Calculated properties

Within PBEsol0, PtN2O2 [R-3m] ((0001) biaxial strain, ε = +3%) is found to have a theoretical band gap of 3.7 eV.
BaZnGa [P4/nmm] was studied in HISS (remark: doubtful: the average over energy may be far from the value at the Fermi level itself, and can even change the other way), where its density of states within about 0.2 eV of the Fermi level equals 0.493 states/eV per atom.
MgZnGeO4 [Imma] was studied in HLE16, where its mean electron mass equals 0.35 m_e.
L10 PdCu was studied in r²SCAN, where its density of states within about 0.2 eV of the Fermi level equals 0.807 states/eV per atom and its mean Fermi velocity equals 3.433 10⁵ m/s.